We ran transition-state theory with Eckart tunneling on ωB97M-V//ωB97X-D3(BJ) on the gas-phase addition OsO4 + HCHO → OsO2(HCOO)(OH) (remark: not checked against measurements; may be far slower at low pressure) and found that its high-pressure-limit log₁₀(reaction efficiency per collision) at 100 °C is -18.6, its high-pressure-limit log₁₀(reaction efficiency per collision) at 200 °C is -15.6, its high-pressure-limit log₁₀(reaction efficiency per collision) at 300 °C is -13.6 and its high-pressure-limit log₁₀(reaction efficiency per collision) at 400 °C is -12.1.
When a free pair of neutral ruthenium and iodine atoms (lowest electronic state found, head-on collision, by centre-of-mass energy) is calculated with scalar-relativistic MP2 (remark: not checked against measurements), the r_min(E = 1000 eV) is 0.715 Å and the r_min(E = 3000 eV) is 0.516 Å.
When Zn-substituted polar orthorhombic Hf0.5Zr0.5O2 with Zn on 3.12% of cation sites and 1.56% of the O sites vacant to compensate it (stress-free, one quasi-random Zr16Hf15ZnO63 cell, lowest unconstrained path found for polarization reversal in 32 formula units) is calculated with GGA-PBEsol (remark: not checked against measurements), the polarisation switching barrier is 36.7 meV per formula unit.
When F2/Si(100)-(2×1) with OH and H on opposite ends of each dimer and every OH on the same side of the row (coverage 0.85 per nm², reacted: split into 2 × F (on Si), 1 F-F bond opened) is calculated with r2SCAN+rVV10, the shift in the local vacuum level above the surface upon adsorption is 0.22 eV.
We ran r²SCAN on a Zn atom (bonded to 4 O; 3.66 Å from the defect) at an O vacancy (charge 0; the missing O was bonded to 4 Zn; nearest metals Zn at 1.5 Å, Zn at 1.8 Å, Zn at 1.9 Å, Zn at 3.2 Å and Zn at 3.3 Å) in a-In–Ga–Zn–O with cation ratio In:Ga:Zn = 1:1:4 (remark: not checked against measurements; a learned potential made the glass; with the core hole its sign may differ) and found that its initial-state Zn 1s core-level shift (CLS) from the mean Zn binding energy in the defect-free film is -0.13 eV and its initial-state Zn 1s core-level binding energy shift relative to the same atom in the defect-free structure is -0.08 eV.
When an In atom (with a share of the trapped electrons; neighbours O at 2.13, 2.18, 2.18 and 2.45 Å; nearest metal In at 2.80 Å; 5.24 Å from the defect) at interstitial H (charge -1; as a hydroxyl; nearest metals In at 2.6 Å, In at 2.6 Å, Zn at 2.7 Å, In at 2.7 Å and Zn at 2.7 Å) in amorphous In-Zn oxide (In:Zn = 1:1) is calculated with r²SCAN (remark: such values missed their lab check, which had only other elements; a learned potential made the glass; the structure isn't a minimum in HSE06; it may ionize in a larger cell; metals trap two of the electrons, and in HSE06 such forms are almost never as stable as charge +1; includes a lasting rearrangement of the glass), the C_Q(¹¹⁵In) is -239 MHz and the η (EFG) is 0.36.
When gaseous RhH(PF3)3⁻ (doublet, anion of: hydridotris(trifluorophosphine)rhodium) is calculated with ωB97X-D3(BJ), the ZPVE is 1.007 eV.
We ran transition-state theory on r2SCAN+rVV10 on the reaction [C4H9S]* + Ru(tmm)(CO)3 → [C4H9S]Ru(tmm)(CO)2* + CO (Ru(tmm)(CO)3 = tricarbonyl(trimethylenemethane)ruthenium) at a full inhibitor layer of butanethiol (bound by BuSH → C4H9S* + ½ H2; 6.1 per nm²), less one molecule per cell, on bare Cu(111) (1.48 nm² cell, gas at 10 Pa) (remark: not checked against measurements; a higher saddle may lie on the way; from a constrained structure, not a true saddle; with estimated vibrations) and found that its activation energy of the reaction from the adsorbed state, from the local Arrhenius slope at 250 °C is 2.84 eV, its log10 of the pre-exponential factor for the reaction from the adsorbed state in s⁻¹ at 250 °C is 13.0, its log10 of the surface reaction rate constant relative to the adsorbed state, k in s⁻¹, T = 250 °C is -14.3, its common logarithm of the rate coefficient for the reverse process (per second) at 250 °C is 2.0 and its log10 of the reaction probability at 250 °C is -27.5.
We ran rev-vdW-DF2 on atomic Al adsorbed on Al/Ni-terminated NiAl(110) precovered with 12.2 Al per nm² (1.64 nm² cell) (remark: the surface itself rearranges) and found that its net Bader charge of the adsorbate is -0.03 e, its work function shift upon adsorption is -0.05 eV and its wavenumber of the stiffest harmonic adsorbate mode is 232 1/cm.
We ran r2SCAN on r2SCAN+rVV10 geometries on the (100) boundary between ferroelectric domains with polarizations 180° apart in tetragonal PbTi0.833Zr0.167O3 (one random arrangement of 180 sites) (remark: not checked against measurements; the walls aren't all flat) and found that its γ_DW is 180 mJ/m² and its mean energy barrier for one-step propagation of a planar domain wall is 81 mJ/m².
When an interstitial atom of Si sitting inside the free-standing MoSi2N4 monolayer is calculated with dielectric-dependent range-separated hybrid r2SCAN (remark: such values missed their lab check), the (+/2+) level relative to the valence band maximum is -0.11 eV, the (+/2+) level's depth below the conduction band minimum is 2.96 eV and the position of the +2/+1 defect transition level relative to E_vac is -6.14 eV.
When the reaction Mg (adatom) + Ga (top layer) → Mg (top layer) + Ga (adatom) (an adatom's exchange into the top layer) on clean GaP (110) (1.25 nm² cell) is calculated with HSE06-D3(BJ)//r2SCAN+rVV10 (remark: not checked against measurements), the net energy change on reaction, ΔE is 0.30 eV and the energy of reaction to the product, lowest-energy site found is -0.39 eV.